Simulation summary

copper dialuminide (CuAl2) (space group I4/mcm, no. 140), Sn randomly substituted for Al, c = 24.8/100 per lattice site, or 37% relative to Al sites only by PBEsol -> electronic density of states at the Fermi energy, N(E_F) 0.28 states/(eV atom)
scandium trialuminide (Al3Sc) (space group Pm-3m, no. 221), Mg randomly substituted for Al, c = 12.0/100 per lattice site, or 16% relative to Al sites only by PBEsol -> electronic density of states at the Fermi energy, N(E_F) 0.35 states/(eV atom)